According to r2SCAN, monoclinic zinc metasilicate pyroxene has an ε_inf of 3.05, a frequency of the lowest Γ-point optical mode of 97 cm⁻¹ and a frequency of the highest optical mode at the Γ point (LO–TO splitting included) of 1125 cm⁻¹. According to Boltzmann equation in r2SCAN+rVV10, with Sn's mass set to 178.5, Pt2SnS6 in P-31m (temperature: 300, mass of: Sn, mass: 178.5) has a share of κ_lat due to interband phonon tunnelling at 300 K (r2SCAN, Boltzmann equation, mass substitution on one element) of 0.40 %, a r2SCAN BTE 4ph share of heat-carrying phonon scattering at T = 300 K with mass substitution on one element of 5.2 %, a phonon MFP at 50% κL accumulation at 300 K from the r2SCAN BTE with the atomic mass of one element modified of 156.0 nm, a r2SCAN phonon thermal conductivity in the a direction at 300 K from Boltzmann transport theory with one element's mass artificially altered of 43.30 W m⁻¹ K⁻¹, a b-axis lattice thermal conductivity at 300 K (BTE, r2SCAN) with the atomic mass of one element changed of 43.30 W m⁻¹ K⁻¹ and a phonon thermal conductivity in the c direction at 300 K from the BTE with r2SCAN force constants and one element assigned a different mass of 1.76 W m⁻¹ K⁻¹. At the strained cells' levels (r2SCAN, without spin-orbit coupling) level, MgZn4O5 in P3m1 shows a hole deformation potential Ξh of 2.0 eV. According to r2SCAN+U+rVV10, for one domain at 0 K, KFeSiO4 in P21 has an unsigned longitudinal piezoelectric modulus d in the c direction of 0.0 pC/N. At the r2SCAN level, Sc2FeCu in Fm-3m shows a ΔHf of -0.05 eV per atom. According to r2SCAN+U, PbCu2WO6 in Cmcm has a shear modulus μ of 34 GPa and a Young modulus of 89 GPa. At the Boltzmann equation in r2SCAN+rVV10 level, Zn2BiSb3 in P41 (temperature: 300) shows a Tr(κL)/3 at 300 K from DFT (r2SCAN) and the Boltzmann transport equation of 4.28 W m⁻¹ K⁻¹, a lattice contribution to the thermal conductivity along the least conducting axis at 300 K, calculated by solving the BTE with the r²SCAN functional of 3.56 W m⁻¹ K⁻¹, a ratio of largest to smallest principal lattice thermal conductivity at 300 K from the phonon Boltzmann equation at the r²SCAN level of 1.30, a mean relative spectral width of the phonon modes at 300 K from Boltzmann transport theory at the r²SCAN level of 1.18 % and an off-diagonal share of the lattice thermal conductivity at 300 K from r2SCAN Boltzmann transport of 1.59 %. According to r2SCAN+rVV10, cubic pyrochlore scandium digermanate(111) surface (remark: may be polar) has a surface energy σ of 1.94 J/m2. At the r2SCAN level, CsVN2 in Cmce shows a mean atomic volume of 20.6 A^3/atom. At the HSE06 level, Na6Bi2Mg2HgCdO12 in P2 shows a theoretical band gap of 2.24 eV. At the r2SCAN level, BaCeP2 in R-3m shows a magnetization M of 0.00 μB per atom. According to r2SCAN, hafnium zirconate in Cmmm (temperature: 300) has a lattice thermal conductivity along the c axis at 300 K (BTE, r2SCAN) of 27.82 W m⁻¹ K⁻¹. At the HSE06 level, CaYPS in R3m shows a theoretical lowest direct bandgap of 1.94 eV. According to r2SCAN, NbSiO4 in I41/amd has a theoretical band gap of 0.91 eV. According to an independent-particle absorption spectrum (r2SCAN, shifted to HSE06's gap), TaW4TcS12 in Pmmn has a theoretical absorption onset relative to the band gap of 0.83 eV, a birefringence at a wavelength of 589 nm of 1.257 and a refractive index n (λ = 589 nm) of 4.10. According to r2SCAN+rVV10, for the best-conducting or the mean polarisation, Sc2Ti5Ge2N10 in P-3m1 has a lowest plasmon energy (best-conducting or mean polarization) of 1.82 eV. According to r2SCAN+rVV10, SiS2F12 in R-3 has a mean atomic volume of 13.7 A^3/atom. According to r2SCAN+rVV10, LiInSb4 in F222 has a ΔHf of -0.19 eV per atom. At the r2SCAN level, Li6CaBiSb2 in Immm (spin-restricted) shows a ΔHf of -0.71 eV per atom. According to AMSET without the carriers' screening of phonons (r2SCAN's bands fitted to HSE06's, with spin-orbit coupling), cassiterite (tin(IV) oxide) has a hole mobility at 900 K (AMSET) of 1 cm2/V·s, a maximum p-type power factor at 900 K from AMSET of 2.4 μW/(cm K²), an AMSET-predicted Seebeck coefficient α at nh = 10¹⁹ cm⁻³ and T = 900 K of 479 uV/K, a maximum p-type thermoelectric figure of merit at 900 K (assumed κL) of 0.17, a μh (AMSET, 900 K, second-best axis) of 1 cm2/V·s and a hole POP scattering rate at 900 K (undoped crystal) of 762.0 per ps. At the r2SCAN level, the (20-1) surface of Zn2Sn2AsP3 in C2 (remark: may be polar) shows a surface energy σ of 0.94 J/m2. According to BSE on r2SCAN, LuGG in Ia-3d has an O K-edge linear dichroism of 0.00 Mb and an energy of the first O K-edge peak below the conduction band minimum (BSE) of -0.9 eV. At the r2SCAN level, Na3Cu9Hf4Ti2O18 in C2 shows a shear modulus μ of 43 GPa and a Young modulus of 115 GPa. According to r2SCAN+rVV10, Cd2InAlSb2Te2 in C2 has a magnetization M of 0.00 μB per atom.